DFT results

periclase (magnesium oxide), nearest-neighbor Ga(Mg)–H(i) pair, charge -1, spin 1/2, about C3v symmetry, nucleus: Mg with 6 O at 2.01 to 2.12 Å, 4.29 Å from the atom with the most spin, mean of 3 alike; DFT-HSE06 (remark: this charge is never the stable one; the isotropic part lacks core polarization); principal ²⁵Mg hyperfine value (smallest in size) -6.85 MHz; principal ²⁵Mg hyperfine value (middle in size) -6.85 MHz; principal ²⁵Mg hyperfine value (largest in size) -8.06 MHz